Calculated properties

| formula | theory | remark | result |
|---|---|---|---|
| film of Mo2B on GaAs(110) | r2SCAN with HSE06 band edges | this method failed its lab check | Schottky barrier height for electrons 0.53 eV; Schottky barrier height for holes 0.69 eV |
| Pb/amorphous HfO2 | r2SCAN | a learned potential made the glass; this method failed a lab check: effective work function on HfO₂ | EWF 4.118 eV |
| amorphous Zn0.7Y0.3O0.7N0.3/4H-SiC heterojunction | r2SCAN with hybrid band edges | a learned potential made the glass | valence band lineup (semiconductor measured from the insulator) 1.014 eV |
| Au(111) on WC-ended W2C(110) (ζ-Fe2N structure) | r2SCAN+rVV10 | - | ideal work of separation 2.77 J/m2; W_ad (capped at 2γ_metal) 2.45 J/m2; angle of contact 0 °; separation between the metal and substrate slabs 1.73 Å |